When a surface Mo atom (bonded to 10 Mo, and to 2 F of the adsorbate; level with the adsorbate-free surface's top heavy atom; one of 2 alike) beside reacted SF4 (split into S (on Mo) and 4 × F (on Mo)) on bare (110)-oriented molybdenum surface (coverage = 0.89/nm2) is calculated with PBEsol ΔSCF on r2SCAN+rVV10 geometries (remark: its lab check passed, but had no case like this; other products may be lower), the Mo 3d5/2 BE (vs. EF, one-point calibration to experiment) is 227.91 eV and the Mo 3d5/2 relative binding energy (substrate line set to zero) is 0.02 eV.